DFT results

| Compound | Case | Functional | Remark | Result |
|---|---|---|---|---|
| H/Si(100)-(2×1) with one H at each end of every dimer | reaction Si-H* + SiMe3(NHSiMe3) → Si-SiMe3* + SiMe3(NH2) (ligand exchange on a hydrogen-ended surface), 1.18 nm² cell | HSE06-D3(BJ)//r2SCAN+rVV10 | not checked against measurements | activation energy from the adsorbed state 1.48 eV; energy of the activated complex with the isolated reactants taken as zero 0.84 eV; reverse barrier from the adsorbed products 1.26 eV; overall ΔE‡ including the desorption step (greatest rise from any state to any that follows it) 1.48 eV |
| hydroxylated (101) surface of α-cristobalite SiO2, 4.9 OH nm⁻², all single silanols | reaction O-H* + RuCp2 → O-Ru(C5H5)* + CpH (first ligand exchange), 1.63 nm² cell | r2SCAN+rVV10 | this method missed its lab check on barriers | activation energy from the adsorbed state 1.87 eV; ΔE‡ measured from the infinitely separated reactants 1.03 eV; reverse barrier from the adsorbed products 0.68 eV; Ea,overall incl. desorption (largest energy increase from any state to a later one) 3.08 eV |